Formula & Symmetry & System & Method & Relative volume variation [%] \\
\hline
FeCoPt$_{2}$Ni$_{2}$ & P$\bar{6}$m2 & at 6 GPa & DFT-PBEsol & -2.360 \\
Ca3Sc3Sn2TaO14 & P321 & at 3 GPa & DFT-HSE06 & -2.666 \\